{"formula": "La2CoTi3O10", "sg": "I-4m2", "xc": "r2SCAN", "magnetic moment [μB per atom]": 0.19}